{"formula": "Sc2Ge", "sg": "P-3m1", "xc": "r2SCAN+D3(BJ)", "remark": "without LO-TO splitting", "highest phonon wavenumber at q = 0 (without LO–TO splitting) [1/cm]": 238}
{"formula": "SrGeSSe", "sg": "P4/mmm", "xc": "PET-OMat-S (machine-learned potential)", "remark": "without LO-TO splitting", "highest phonon wavenumber at q = 0 (without LO–TO splitting) [1/cm]": 257}
{"formula": "CdRh5", "sg": "P4/mmm", "case": "ε_[110] = +2.4%, uniaxial", "xc": "GGA-PBEsol", "remark": "without LO-TO splitting", "highest phonon wavenumber at q = 0 (without LO–TO splitting) [1/cm]": 236}
{"formula": "PdAu7", "sg": "Fm-3m", "xc": "MACE-MPA-0 (machine-learned potential)", "remark": "without LO-TO splitting", "highest phonon wavenumber at q = 0 (without LO–TO splitting) [1/cm]": 146}